With r²SCAN+rVV10, we obtain for CsCa4Hg2TlC16 [P-3m1] a net magnetic moment of 0.00 μB per atom.

With r²SCAN+rVV10, we obtain for CsNi9In2Sn5 [P-6m2] a net magnetic moment of 0.00 μB per atom.